| compound | system | method | remark | result |
|---|---|---|---|---|
| antipolar o-Hf0.5Zr0.5O2 (100) film (Pbca, freestanding, 6 cation layers thick) | indexed using lattice parameters 10.0, 5.2 and 5.1 Å, alternating planes of hafnium and zirconium, uptake of 2 HF per 27 Å² cell on each face | HSE06 on r2SCAN+rVV10 geometries | not checked against measurements | surface energy (mean of both faces, relative to the crystal and free HF at 0 K) -0.82 J/m2; energy relative to the bulk monoclinic (P21/c) phase and free HF at 0 K -169.9 meV per cation; energy of the crystal that it was cut from relative to the bulk monoclinic (P21/c) phase 55.4 meV per cation |
| free-standing (110) slab of polar orthorhombic (Pca21) HfO2 with 4 cation layers | uncapped clean surfaces, c-axis polar | one-shot HSE06 on r2SCAN+rVV10 orbitals and geometries | not checked against measurements; it may have no barrier to the lower form; only metastable | surface energy (mean of both faces) 1.59 J/m2; energy relative to the bulk monoclinic (P21/c) phase 977.6 meV per cation |
| a free-standing (110) film of 4 cation layers cut from α-PbO2-type (Pbcn) TiO2 | indexed on a 4.5 × 5.5 × 4.9 Å cell, with 3 H2O taken up on each face per 35 Å² cell | PBEsol on r2SCAN+rVV10 geometries | the same calculation in r2SCAN+rVV10 missed its lab check | surface energy (mean of both faces, relative to the crystal and free H2O at 0 K) -0.45 J/m2; energy change from the bare film (per H2O taken up, negative if favorable) -1.071 eV |